Task: estimate the HSE06 result for the Ni3La3Ge2(110) surface (space group #63) (7.8 Å slab).
Answer: electron work function 2.88 eV